Simulation summary

aqueous half-reaction [MoOF5]⁻ + e⁻ ⇌ [MoOF5]²⁻ by LC-ωPBE-D3(BJ)/SMD//B3LYP-D4 with no outer waters and a literature proton hydration energy (remark: the same calculation in ωB97M-V/SMD missed its lab check; the method's mean absolute error on like measurements is 0.44 V) → standard reduction potential vs SHE 0.76 V
reaction Si(SiH<sub>3</sub>)F<sub>2</sub>-SiH<sub>3</sub> + HF (Si-Si cleavage, aqueous, Si cluster model), 1 further explicit water, etchant at 1 mol/L, direct path with no adduct by ωB97M-V/SMD//B3LYP-D4 (remark: this method missed its lab check) → electronic energy of the reactant complex relative to the separated reactants -22.0 kJ/mol, electronic energy of the transition state relative to the separated reactants (Si-F forms, Si-Si breaks and 2 H transfers) 66.1 kJ/mol, electronic energy of the product complex relative to the separated reactants -145.6 kJ/mol
the reaction cyclo[C(CH)CCHCHCH]* → cyclo[C(C)CCHCHCH]* + H* on Al/Sc-terminated Al3Sc(111) by r2SCAN+rVV10//rev-vdW-DF2 (remark: not checked against measurements) → reaction energy (each species adsorbed separately) 0.50 eV
non-resonant production of the N⁺/O⁻ ion pair by electron impact on gaseous NO by B2GP-PLYP-D3(BJ)//ωB97X-D3(BJ) (remark: not checked against measurements) → thermochemical threshold energy at 0 K 19.50 eV
neutral Cr atom interacting with a neutral Ga atom in vacuum, ΔE = E<sub>pair</sub> − ΣE_atom, lowest electronic state identified by scalar-relativistic LDA (remark: not checked against measurements) → interaction energy (0.25 Å apart) 7975.4 eV, interaction energy (0.3 Å apart) 5166.1 eV, interaction energy (0.35 Å apart) 3539.3 eV, interaction energy (0.4 Å apart) 2492.9 eV, interaction energy (0.45 Å apart) 1720.3 eV, interaction energy (0.5 Å apart) 1211.5 eV
neutral Mn atom interacting with a neutral Tc atom in vacuum, ΔE = E<sub>pair</sub> − ΣE_atom, lowest electronic state identified by scalar-relativistic MP2 (remark: not checked against measurements; less sure, as one determinant describes the pair poorly; far from CCSD(T), as second order isn't enough) → interaction energy (1.4 Å apart) 0.530 eV, interaction energy (1.5 Å apart) -2.315 eV
hydroxylated (-111) surface of monoclinic HfO<sub>2</sub> with 2.3 terminal and 2.3 bridging OH groups per nm², surface Hf atom (bonded to 6 O, and to N of the adsorbate; 1.8 Å below the adsorbate-free surface's top heavy atom) beside intact adsorbed 1,2,4-triazole, coverage = 0.76/nm2 by r2SCAN ΔSCF on r2SCAN+rVV10 geometries (remark: its lab check passed, but had no case like this; its calibration, in a metal, may not carry over; less sure for a transition metal in a compound) → core-level Hf 4f7/2 binding energy (from the vacuum level of the adsorbate-free surface, calibrated to one measured line) 21.44 eV
amorphous WO3 with 4.1 OH per nm² (a model of tungsten's native oxide), (dimethylamino)trimethylsilane adsorbed, 1.46 nm² cell by transition-state theory on ωB97M-V//r2SCAN+rVV10 (remark: not checked against measurements; one patch of a glass that a learned potential made) → Arrhenius activation energy of molecular desorption (250 °C) 0.74 eV, log10 of the rate constant of molecular desorption in s⁻¹ (150 °C) 10.7, log10 of the rate constant of molecular desorption in s⁻¹ (250 °C) 12.4
Cl⁻ formation from gas-phase AlCl by electron attachment with loss of atomic Al by r2SCAN-D4//ωB97X-D3(BJ) (remark: not checked against measurements) → thermochemical threshold energy at 0 K 1.57 eV
a-InZnO (In:Zn = 1:1), O atom (bonded to 1 In and 3 Zn at 1.98 to 2.14 Å), quenched sample no. 2, free of defects by r2SCAN with semicore states (remark: such values missed their lab check; a learned potential made the glass) → quadrupole coupling C_Q of ¹⁷O -2.13 MHz
cleavage of the Pb(OH)–OH bond in gas-phase Pb(OH)<sub>2</sub> by PBE0-D3(BJ)//ωB97X-D3(BJ) (remark: not checked against measurements) → bond dissociation energy at 0 K 3.30 eV
gas-phase reaction Mg(allyl)2 → Mg(allyl) + allyl by CCSD(T)//PBE0-D3(BJ) (remark: not checked against measurements; the program warned about an electronic state) → bond dissociation enthalpy at 298 K 216.6 kJ/mol
alpha-quartz SiO<sub>2</sub> (P3<sub>2</sub>21), (P<sub>Si</sub>–N<sub>O</sub>) defect complex, charge +1, spin 1/2, about C1 symmetry, nucleus: N with 1 P at 1.62 Å and 1 Si at 1.75 Å, part of the defect and with the most spin by DD-PBE0 on HSE06 geometries → isotropic ¹⁴N hyperfine coupling a 31.0 MHz, axial ¹⁴N hyperfine coupling b (A∥ = a + 2b) 40.9 MHz, net spin on the atom (in its Voronoi cell) 0.880 electrons
rhombohedral YOF, Zr<sub>Y</sub> center by r²SCAN (remark: may be far off, from a poor partition) → Bader charge of the Zr atom (defect charge +1) 2.69 e, Bader charge of the Zr atom (defect charge 0) 2.29 e, Bader charge of the Zr atom (defect charge -2) 1.61 e
bare Ru(0001), reaction Hf(OtBu)4 → Hf(OtBu)3* + OtBu* (Hf(OtBu)4 = tetrakis(tert-butoxo)hafnium) at a full inhibitor layer of acetylacetone (enol) (bound by Hacac → C5H7O2* + ½ H2; 2.5 per nm²), less one molecule per cell,, 1.57 nm² cell by rev-vdW-DF2//r2SCAN+rVV10 (remark: not checked against measurements; from a constrained structure, not a true saddle) → transition-state energy (relative to the separated reactants) 0.44 eV, activation barrier (from the adsorbed state) 1.50 eV, shift of the transition-state energy by the inhibitor (inhibited less uninhibited surface, each at its best site) 2.10 eV
amorphous In-Ga-Zn oxide (In:Ga:Zn = 1:1:4), O atom (bonded to 2 In and 2 Zn; 3.60 Å from the defect) at an O vacancy (charge +2; the missing O was bonded to 1 In and 3 Zn; nearest metals Zn at 1.9 Å, Zn at 2.1 Å, In at 2.2 Å, Zn at 2.5 Å and Zn at 3.6 Å) by r²SCAN (remark: such values missed their lab check; a learned potential made the glass; the sign means little, as η is near 1) → quadrupole coupling C_Q of ¹⁷O -1.87 MHz, field-gradient asymmetry η 0.94
wurtzite AlN with B on 16.7% of the cation sites and Y on 16.7% of the cation sites, stress-free, one quasi-random Al32B8Y8N48 cell by r2SCAN+rVV10 → longitudinal sound speed along c at open circuit 9.24 km/s
otherwise H-terminated Si(001)-(2×1) with rebonded SB steps, reaction SiH2Cl2(g) → SiH2Cl* + Cl* (dissociative adsorption) at the two atoms of the upper terrace's last dimer (bare Si and bare Si), 4.73 nm² surface cell by transition-state theory on HSE06-D3(BJ)//r2SCAN+rVV10 with a ωB97M-V cluster correction (remark: r2SCAN+rVV10 missed its lab check on barriers) → log10 of the rate of crossing the barrier in s⁻¹ (from the gas at 1 Torr, per free site, 400 °C) 3.0, log10 of the rate of crossing the barrier in s⁻¹ (from the gas at 1 Torr, per free site, 600 °C) 2.7, log10 of the rate of crossing the barrier in s⁻¹ (from the gas at 1 Torr, per free site, 800 °C) 2.5, log10 of the rate of crossing the barrier in s⁻¹ (from the gas at 1 Torr, per free site, 1000 °C) 2.4, log10 of the rate constant of crossing the barrier in s⁻¹ (from the adsorbed state, 400 °C) 11.0, log10 of the rate constant of crossing the barrier in s⁻¹ (from the adsorbed state, 600 °C) 11.2
gaseous SF2, name: sulfur difluoride by PBE0-D3(BJ)//ωB97X-D3(BJ) (remark: not checked against measurements) → vertical ionization energy 10.16 eV, anion vertical detachment energy 3.12 eV
clean Si0.5Ge0.5(001)-2×1, strained to the lattice of Si (−2.0%), reaction AsH3(g) → AsH2* + H* (dissociative adsorption; AsH2 goes to the Ge atom and H to the Si atom) at the two atoms of one dimer (bare Si and bare Ge), 2.36 nm² cell by HSE06-D3(BJ)//r2SCAN+rVV10 (remark: not checked against measurements; one random arrangement of the alloy; the adsorbed state is at another site) → adsorption energy before reaction (negative if bound) -1.27 eV
cleavage of the ZnCl–NC<sub>4</sub>H<sub>8</sub> bond in gas-phase ZnCl(NC<sub>4</sub>H<sub>8</sub>), ligand: pyrrolidino by r2SCAN-D4//ωB97X-D3(BJ) (remark: not checked against measurements) → bond dissociation energy at 0 K 2.57 eV
the reaction Co(CH2CHCH2)(CO)3(g) + 2 SiH4(g) → CoSi2(s) + 3/2 C2H2(g) + 3 CO(g) + 5 H2(g) by rev-vdW-DF2 (remark: this method missed its lab check, putting depositions too far uphill) → electronic reaction energy 4.17 eV, reaction free energy with each gas at 1 bar (200 °C) -0.39 eV, reaction free energy with each gas at 1 bar (300 °C) -1.21 eV, reaction free energy with each gas at 1 bar (400 °C) -2.05 eV
gas-phase reaction HfCl4 + Si(NH2)(OSiH3)3 → Hf(NH2)Cl3 + SiCl(OSiH3)3, second reactant: a molecular model of an amino group on oxide; surface modeled: silicon oxynitride by PBE0-D3(BJ)//ωB97X-D3(BJ) (remark: not checked against measurements; the saddle lies below the separated products; another of the model's groups binds in the highest saddle, which may lie too low) → activation enthalpy at 298 K (from separated reactants, singlet path) -3.1 kJ/mol
bare AlN(10-10), reacted CF2 (split into CF (on Al and N) and F (on Al)), coverage 1.08 per nm² by r2SCAN on r2SCAN+rVV10 geometries (remark: other products may be lower) → shift of the vacuum level by the adsorbate (relative to the adsorbate-free surface) 0.79 eV